First-principles data

* triclinic C14H22CoN4O10 [#2]: r²SCAN+rVV10 distance between the nearest hydrogen and oxygen atoms 0.98 Å, distance between the nearest hydrogen and carbon atoms 1.08 Å, distance between the nearest nitrogen and oxygen atoms 1.25 Å, distance between the nearest nitrogen and carbon atoms 1.34 Å, distance between the nearest cobalt and oxygen atoms 2.07 Å
* tetragonal Pd5YS [#123]: r2SCAN distance between the nearest palladium and sulfur atoms 2.49 Å, distance between the nearest yttrium and palladium atoms 2.87 Å
* rhombohedral Sn4AuRh2 [#166]: r2SCAN distance between the nearest rhodium and tin atoms 2.67 Å, distance between the nearest rhodium and gold atoms 2.76 Å
* orthorhombic HfCrNaO4 [#74]: r²SCAN+U distance between the nearest chromium and oxygen atoms 2.03 Å, distance between the nearest hafnium and oxygen atoms 2.08 Å, distance between the nearest sodium and oxygen atoms 2.16 Å
* orthorhombic SnGa3Nb12 [#47]: r2SCAN closest Nb–Nb contact distance 2.49 Å, distance between the nearest niobium and gallium atoms 2.84 Å, distance between the nearest niobium and tin atoms 2.93 Å
* monoclinic In2Cs3P3 [#11]: r²SCAN+rVV10 distance between the nearest indium and phosphorus atoms 2.55 Å, distance between the nearest cesium and phosphorus atoms 3.49 Å
* rhombohedral SrRb4F6 [#167]: r2SCAN distance between the nearest strontium and fluorine atoms 2.39 Å, distance between the nearest rubidium and fluorine atoms 2.77 Å
* monoclinic VCuKBr5 [#15]: r²SCAN+U+rVV10 distance between the nearest copper and bromine atoms 2.41 Å, distance between the nearest vanadium and bromine atoms 2.54 Å, distance between the nearest potassium and bromine atoms 3.17 Å
* monoclinic MnFe3P4O16 [#6]: r²SCAN+U distance between the nearest phosphorus and oxygen atoms 1.51 Å, distance between the nearest manganese and oxygen atoms 1.86 Å, distance between the nearest iron and oxygen atoms 1.91 Å
* monoclinic CuCoLa4 [#11]: r2SCAN distance between the nearest lanthanum and cobalt atoms 2.44 Å, distance between the nearest lanthanum and copper atoms 2.91 Å
* orthorhombic Bi3Te [#25]: r²SCAN+rVV10 closest Bi–Bi contact distance 3.10 Å, distance between the nearest bismuth and tellurium atoms 3.23 Å
* monoclinic ZnIr2 [#8]: r2SCAN distance between the nearest iridium and zinc atoms 2.62 Å, closest Ir–Ir contact distance 2.65 Å
* monoclinic Rb5CsCl6 [#12]: r²SCAN+rVV10 distance between the nearest rubidium and chlorine atoms 3.22 Å, distance between the nearest cesium and chlorine atoms 3.40 Å
* HfZrTiNi2Pd2As4 [Pm]: r2SCAN distance between the nearest nickel and arsenic atoms 2.33 Å, distance between the nearest palladium and arsenic atoms 2.53 Å, distance between the nearest titanium and arsenic atoms 2.66 Å, distance between the nearest zirconium and arsenic atoms 2.67 Å, distance between the nearest hafnium and arsenic atoms 2.70 Å
* orthorhombic Zn3RhBa2 [#69]: r2SCAN distance between the nearest rhodium and zinc atoms 2.50 Å, distance between the nearest barium and rhodium atoms 3.33 Å, distance between the nearest barium and zinc atoms 3.41 Å
* tetragonal Al3Ir4Hf [#123]: r2SCAN distance between the nearest iridium and aluminum atoms 2.61 Å, distance between the nearest hafnium and iridium atoms 2.74 Å
* hexagonal FeMn2 [#189]: r2SCAN distance between the nearest manganese and iron atoms 2.56 Å, closest Fe–Fe contact distance 2.63 Å, closest Mn–Mn contact distance 2.63 Å
* orthorhombic UPbF6 [#67]: r²SCAN+U distance between the nearest uranium and fluorine atoms 2.21 Å, distance between the nearest lead and fluorine atoms 2.44 Å
* rhombohedral Cr2AlScO6 [#146]: r²SCAN+U distance between the nearest aluminum and oxygen atoms 1.89 Å, distance between the nearest chromium and oxygen atoms 1.97 Å, distance between the nearest scandium and oxygen atoms 2.02 Å
* C13H10BF2N3 [Cc]: r²SCAN+rVV10 distance between the nearest hydrogen and nitrogen atoms 1.01 Å, distance between the nearest carbon and hydrogen atoms 1.08 Å, distance between the nearest carbon and nitrogen atoms 1.34 Å, closest C–C contact distance 1.39 Å, distance between the nearest boron and fluorine atoms 1.40 Å
* orthorhombic InRuMg2 [#44]: r2SCAN distance between the nearest magnesium and ruthenium atoms 2.74 Å, distance between the nearest ruthenium and indium atoms 2.78 Å
* monoclinic AgTlRbBr6 [#5]: r²SCAN+rVV10 distance between the nearest silver and bromine atoms 2.60 Å, distance between the nearest thallium and bromine atoms 2.66 Å, distance between the nearest rubidium and bromine atoms 3.34 Å
* tetragonal Ga16Co3Er4 [#123]: r2SCAN distance between the nearest cobalt and gallium atoms 2.36 Å, closest Ga–Ga contact distance 2.53 Å, distance between the nearest erbium and gallium atoms 2.95 Å
* Ta6RhPd [Pm-3]: r2SCAN closest Ta–Ta contact distance 2.56 Å, distance between the nearest tantalum and palladium atoms 2.88 Å, distance between the nearest tantalum and rhodium atoms 2.88 Å
* tetragonal GaZn4Au3Y2 [#115]: r2SCAN distance between the nearest gold and zinc atoms 2.51 Å, distance between the nearest zinc and gallium atoms 2.56 Å, distance between the nearest yttrium and zinc atoms 3.12 Å
* HfVRh4Zn2 [P4/mmm]: r2SCAN distance between the nearest rhodium and zinc atoms 2.59 Å, distance between the nearest vanadium and rhodium atoms 2.59 Å, distance between the nearest hafnium and rhodium atoms 2.70 Å
* Ni7(PO4)6 [P-1]: r²SCAN+U distance between the nearest phosphorus and oxygen atoms 1.50 Å, distance between the nearest nickel and oxygen atoms 1.92 Å
* orthorhombic HfY2S5 [#63]: r²SCAN+rVV10 distance between the nearest hafnium and sulfur atoms 2.45 Å, distance between the nearest yttrium and sulfur atoms 2.65 Å
* monoclinic SnAu4Sb2 [#15]: r2SCAN distance between the nearest gold and antimony atoms 2.75 Å, distance between the nearest gold and tin atoms 2.82 Å
* MoGaGe [P3212]: r2SCAN distance between the nearest gallium and germanium atoms 2.62 Å, distance between the nearest molybdenum and germanium atoms 2.63 Å
* monoclinic Pt2CoLa6 [#14]: r2SCAN distance between the nearest lanthanum and cobalt atoms 2.62 Å, distance between the nearest lanthanum and platinum atoms 2.95 Å
* orthorhombic Ga4Au2Y [#62]: r2SCAN distance between the nearest gold and gallium atoms 2.59 Å, distance between the nearest yttrium and gallium atoms 3.02 Å